Simulation summary

At the r2SCAN meta-GGA level, ordered Pb<sub>2</sub>HgS<sub>1.5</sub>Se<sub>1.5</sub> (space group #12) shows a lowest ω<sub>opt</sub>(Γ) (< 0 if imaginary) of -66.74 1/cm. At the DFT (PBEsol) level, ordered Mg<sub>0.25</sub>Zn<sub>0.75</sub>Se (space group #215) (remark: doubtful: two programs disagree under PBEsol) shows a lowest ω<sub>opt</sub>(Γ) (< 0 if imaginary) of 67.88 1/cm. At the DFT (PBEsol) level, WNbCSn (space group #164) shows a lowest ω<sub>opt</sub>(Γ) (< 0 if imaginary) of 55.45 1/cm, a ρ<sub>ph</sub>(300 K) in the ab plane of 26.98 micro-ohm cm, a phonon-limited resistivity along the c axis at room temperature of 51.79 micro-ohm cm, a dimensionless electron–phonon coupling λ<sub>el</sub>-ph of 0.671 and an electronic MFP λ<sub>e</sub> (T = 300 K) of 3.917 nm. At the MACE-MPA-0 (machine-learned potential) level, ordered PbS<sub>0.4</sub>Se<sub>0.6</sub> (space group #139) shows a lowest ω<sub>opt</sub>(Γ) (< 0 if imaginary) of -46.03 1/cm. According to HSE06+D3, AsSeCl (space group #156) (at 1 GPa) has a lowest ω<sub>opt</sub>(Γ) (< 0 if imaginary) of 96.25 1/cm. At the PET-OMat-S (machine-learned potential) level, ZrTe (space group P-6m2) (+2.4% biaxial strain in the (10-10) plane) shows a lowest ω<sub>opt</sub>(Γ) (< 0 if imaginary) of 189.7 1/cm. According to r2SCAN meta-GGA, InTlSeCl<sub>6</sub> (space group #82) (on the lattice of TlInSeBr6) has a lowest ω<sub>opt</sub>(Γ) (< 0 if imaginary) of -26.20 1/cm, a one-third of the trace of the high-frequency dielectric tensor of 3.762 and a directionally averaged long-wavelength refractive index of 1.940. At the DFT (PBEsol) level, wolframite-type scandium orthoniobate (space group #13) (+3% biaxial strain in the (001) plane, other dimensions held) shows a lowest ω<sub>opt</sub>(Γ) (< 0 if imaginary) of 114.2 1/cm, a one-third of the trace of the high-frequency dielectric tensor of 5.440 and a directionally averaged long-wavelength refractive index of 2.332. According to DFT (PBEsol), the barium cobalt nickel arsenide BaCoNiAs<sub>2</sub> (space group #119) has a lowest ω<sub>opt</sub>(Γ) (< 0 if imaginary) of 95.47 1/cm. According to PET-OMat-S (machine-learned potential), the Mn-Fe-Pt compound MnFe<sub>2</sub>Pt<sub>3</sub> (space group #10) (on the lattice of MnFe2Ni3) has a lowest ω<sub>opt</sub>(Γ) (< 0 if imaginary) of 105.6 1/cm. According to vdW-DF3-opt1, xenon (Xe) (space group #194) (at 1.5 GPa) has a lowest ω<sub>opt</sub>(Γ) (< 0 if imaginary) of 34.40 1/cm. According to r2SCAN meta-GGA, CuAg<sub>2</sub>SiTe<sub>4</sub> (space group #121) (+1% uniaxial strain along [001]) has a lowest ω<sub>opt</sub>(Γ) (< 0 if imaginary) of 46.99 1/cm.